Computed values

compound, space group, system, functional, lowest optical phonon frequency at Γ (imaginary shown as negative) [cm^-1]
LaIn3, Pm-3m, on the lattice of CaIn3, r²SCAN, 78.20
V2W5, C2/m, -, MACE-MPA-0 (machine-learned potential), 113.7
Sc2CuAgTe4, Ima2, -, PET-MAD-S 1.6 (machine-learned potential), 44.33
MgSiS3, C2/c, -, SevenNet-l3i5 (machine-learned potential), 84.88
orthorhombic SiSe2, Ibam, +1.5% biaxial strain in the (001) plane, rev-vdW-DF2, 48.43
COS, R3m, at 0.5 GPa, rVV10, 116.6
Ca2ScAsO6, Fm-3m, -, SevenNet-0 (machine-learned potential), -188.0
ordered MoS0.5Se1.5, P3m1, "+3% biaxial strain in the (0001) plane, other dimensions held", PET-OMat-S+D3(BJ) (machine-learned potential), 23.14
Li7Ag2, P-31m, -, GGA-PBEsol, 81.66
ScSeS, P-1, -, DFT-LDA, 97.28
Na5AuAs2, R-3m, -, r²SCAN, 57.83
Ag8Ga, I4/mmm, -, GGA-PBEsol, 82.67
Cu2NiSn, P4/nmm, -, r²SCAN, 96.16
CO2, P4_2/mnm, at 1 GPa, DFT-LDA, 143.2
BeZn2SeTe2, P3m1, -, PET-OMAD-S (machine-learned potential), 40.22
LiTaRuSi, F-43m, -, r²SCAN, 207.6
SrCaCr2O8, I-4m2, -, PET-OMAD-S (machine-learned potential), 50.37
LuAu2, P6/mmm, +3.6% uniaxial strain along [0001], HSE, 41.72
C5H10CdN4O4S2, P2_12_12_1, at 6 GPa, rVV10, 37.88
Ti4Co2CuIn4, P2/m, -, SevenNet-l3i5 (machine-learned potential), 50.03
MgTiP2O8, C2/m, -, MACE-MPA-0 (machine-learned potential), 101.8
Ag3TiF7, Cm, -, PET-OMat-S (machine-learned potential), 21.89
Au2ZnO4, Fd-3m, -, SevenNet-l3i5 (machine-learned potential), -344.6
C6H16Cu2N2O12, P-1, -, HSE06+D3(BJ), 56.11